DFT results

crystal, symmetry, system, method, remark, result
Bi2 Mg1, C2/m, "neutral Bi antisite on the Mg site, cell size N_atoms = 36", DFT-r2SCAN, "doubtful: the cells may differ in a second way, such as a distortion that only some of them made, so their differences needn't come from the stated change", "avg. 1NN radial relaxation around the defect (+ outward, − inward) 0.123 Å; maximum atomic displacement in the host lattice 0.547 Å"
Ba5 Ga1, P4/mmm, "(110) surface, thickness t = 8.8 Å", DFT-r2SCAN, -, theoretical energy band gap 0.00 eV